Ba2CuO3 [Immm], Br substituting for O (next to 2 Cu), 1 in 15 by vdW-DF (remark: doubtful: it includes the strain energy of another functional's geometry) → substitutional energy 2.62 eV
Ga6N2As3Sb [Pmm2] by AM05 → density of states within about 0.4 eV of the Fermi energy 0.089 states/eV per atom
pyrite-type PbO$_2$, Sn$_{Pb}$ defect, 1 in 16 by PET-OMat-S+D3(BJ) (machine-learned potential) → substitutional energy -2.31 eV
A15 IrCr$_3$, Li$_{Ir}$ defect, 1 in 8 by r2SCAN-L → density of states within about 0.4 eV of the Fermi energy 1.265 states/eV per atom
HgAg$_2$GeS$_2$Te$_2$ [Fmm2], neutral V$_{Hg}$ defect, 32-atom cell, from the pure elements by r²SCAN → energy of formation 0.84 eV
SnTiS$_4$ [P222$_1$], neutral S$_{Sn}$ defect, 24-atom cell by HSE → calculated max. energy gap near E$_F$ 1.522 eV, calculated energy separation between the highest filled and lowest empty states 1.522 eV
Ni3Cu3S8 [R-3m], neutral Ni vacancy, 28-atom cell by LDA → density of states within about 0.4 eV of the Fermi energy 0.696 states/eV per atom
Cd$_3$Zn$_2$MgSeSTe$_4$ [Cm] by r²SCAN → E$_{form}$ -0.71 eV per atom
3R-CuLaO$_2$, vanadium incorporated on the Cu sublattice, 1 in 8 by mBEEF (remark: doubtful: differences from other cells or methods may come from unequal k-meshes, smearings or other settings) → maximum local spin moment 1.952 μ_B
SnZnAg$_2$S$_2$Te$_2$ [Fmm2], Al$_{Sn}$ defect, 1 in 4 by r²SCAN → a-axis lattice constant 7.888 Å, unit-cell edge length b 8.600 Å, lattice parameter c 12.61 Å, average bond length at the dopant site (4 nearest neighbors) 2.457 Å, lattice volume change on a per-atom basis -2.024 %
SnHg3S4 [I-42m] by GGA-PBEsol → E$_{form}$ -0.18 eV per atom
Ir$_5$Ru$_4$V$_4$ [I4/m] by PET-MAD-S 1.6 (machine-learned potential) → bulk modulus B 268 GPa